| compound | case | method | remark | result |
|---|---|---|---|---|
| the reaction cyclo[C(C(C)(CH))CHCHC(CH2)CHCH]* → cyclo[C(CC)CHCHC(CH2)CHCH]* + CH* on Ru(0001) | - | r2SCAN+rVV10//rev-vdW-DF2 | not checked against measurements | reaction energy (each species adsorbed separately) -0.23 eV |
| CH3CH2CH3* dissociation to CH3CH2CH2* + H* on the NiSi(111) surface exposing both Ni and Si | - | optB88-vdW//rev-vdW-DF2 | not checked against measurements | reaction energy (each species adsorbed separately) -0.85 eV |
| the reaction CCN* → CN* + C* on Si-terminated MnP-type RhSi(011) (axes b < a < c) | - | optB88-vdW//rev-vdW-DF2 | not checked against measurements | reaction energy (each species adsorbed separately) 0.61 eV |
| CoCl* -> Co* + Cl* on CoAl(110) terminated by both Al and Co | - | r2SCAN+rVV10//rev-vdW-DF2 | this method puts whole depositions too far uphill; the energy of spin polarization is rev-vdW-DF2's; the program warned about an electronic state; the slab's lower magnetic state isn't used | reaction energy (each species adsorbed separately) -0.05 eV |
| amorphous Al2O3 with 7.2 OH/nm² | reaction O-H* + MoCl5 → O-MoCl4* + HCl at a full inhibitor layer of pivalic acid (bound by tBuCOOH + OH* → C5H9O2* + H2O; 3.6 per nm²), less one molecule per cell,, 1.11 nm² periodic slab model | r2SCAN+rVV10 | not checked against measurements; one patch of a glass that a learned potential made; the slab has a lower form | reaction energy (from the separated reactants to the separated products) 0.18 eV |
| OH-terminated α-cristobalite SiO2(101), 4.9 single SiOH/nm² | reaction O-Hf(C5H5)(NMe2)2* → O-Hf(C5H5)(NMeCH2)* + HNMe2 (hydrogen transfer between ligands; following O-H* + HfCp(NMe2)3 → O-Hf(C5H5)(NMe2)2* + HNMe2; the grafted Hf is bonded to one O of the surface), 1.63 nm² simulation cell | r2SCAN+rVV10 | not checked against measurements | reaction energy (to the separated products, at the best site found) 1.88 eV; reaction energy (to the adsorbed products, before desorption) 0.74 eV |
| CH3N(ads) → CH3(ads) + N(ads) on the W(110) surface | - | r2SCAN+rVV10//rev-vdW-DF2 | not checked against measurements | reaction energy (each species adsorbed separately) -0.75 eV |
| elementary step AlF* → Al* + F* on the Al-terminated (110) surface of Al3Ta | - | r2SCAN+rVV10//rev-vdW-DF2 | this method puts whole depositions too far uphill | reaction energy (each species adsorbed separately) -0.21 eV |